Calculated properties

* InGaZnO4 quenched into the amorphous state at 3 K ps⁻¹, O atom (bonded to 3 In and 1 Zn; 2.70 Å from the defect) at interstitial H (charge +1; as a hydroxyl; nearest metals Zn at 2.4 Å, Zn at 2.5 Å, In at 2.6 Å, In at 2.8 Å and Ga at 3.3 Å): LAK on r²SCAN geometries (remark: such values missed their lab check; a learned potential made the glass) ¹⁷O quadrupole coupling C_Q (eQV_zz/h) -1.98 MHz
* surface-methylated a-SiO2 mimicking SiOCH (per nm²: 2.8 Si-CH3, 1.4 OH) with O-MoOF3* grafted by reaction of MoOF4 at O-H* (byproduct HF), reaction MoOF3* + H2 → MoHF3(OH)*, supercell area of 1.45 nm²: ωB97M-V//r²SCAN+rVV10 (remark: not checked against measurements; one patch of a glass that a learned potential made; the reference surface relaxed to a lower form; the slab may have a lower form) ETS relative to the separated reactants 2.22 eV, ΔE, separated reactants → adsorbed products 0.97 eV